Calculated properties

MgHg<sub>2</sub>Te<sub>3</sub> [Imm2] was studied in HSE06 hybrid DFT, where its E<sub>form</sub> equals -0.52 eV/atom.
Within SCAN, ordered Cd<sub>0.25</sub>Hg<sub>0.75</sub>S<sub>0.25</sub>Se<sub>0.25</sub>Te<sub>0.5</sub> [Amm2] (remark: doubtful: it includes the strain energy of another functional's geometry) is found to have an E<sub>form</sub> of -0.26 eV/atom.
Mg<sub>3</sub>ZrAu<sub>4</sub> [Im-3m] was studied in HSE06 hybrid DFT (remark: doubtful: it includes the strain energy of another functional's geometry), where its E<sub>form</sub> equals -0.51 eV/atom.
Ti<sub>2</sub>GaN MAX phase was studied in PET-MAD-S 1.6 (machine-learned potential), where its E<sub>form</sub> equals -1.36 eV/atom.
BaPbSe<sub>2</sub> [P4/mmm] was studied in rSCAN, where its E<sub>form</sub> equals -1.49 eV/atom.
ordered InP<sub>0.25</sub>As<sub>0.5</sub>Sb<sub>0.25</sub> [R3m] was studied in MACE-MPA-0 (machine-learned potential), where its E<sub>form</sub> equals -0.18 eV/atom.
Within r2SCAN meta-GGA, BeAg₂SnO₄ [I-4] is found to have an E<sub>form</sub> of -1.33 eV/atom.
Within BEEF-vdW, LiInMn<sub>2</sub>Sn<sub>2</sub> [Imma] is found to have an E<sub>form</sub> of 0.03 eV/atom.
Ca<sub>3</sub>NBi [P6<sub>3</sub>/mmc] was studied in DFT (PBEsol), where its E<sub>form</sub> equals -1.07 eV/atom.
Within optB86b-vdW, Al2Ga2SnAs2Se [C2] (remark: doubtful: it includes the strain energy of another functional's geometry) is found to have an E<sub>form</sub> of -0.30 eV/atom.
Within WC, HfZrN2O [I4mm] is found to have an E<sub>form</sub> of -2.43 eV/atom.
ScZrZnCd [I4/mmm] was studied in PET-MAD-S 1.6 (machine-learned potential), where its E<sub>form</sub> equals -0.24 eV/atom.
SrZrAs<sub>2</sub>O<sub>8</sub> [C2/m] was studied in optB88-vdW (remark: doubtful: it includes the strain energy of another functional's geometry), where its E<sub>form</sub> equals -2.36 eV/atom.
Within LAK, HfZr<sub>2</sub>N [Immm] (remark: doubtful: it includes the strain energy of another functional's geometry) is found to have an E<sub>form</sub> of -0.97 eV/atom.
Within MS-B86bl, Sr<sub>2</sub>LaNbO<sub>6</sub> [R-3] is found to have an E<sub>form</sub> of -2.94 eV/atom.
Within HSE06 hybrid DFT, TiGa<sub>2</sub>Al<sub>3</sub> [P-4m2] is found to have an E<sub>form</sub> of -0.24 eV/atom.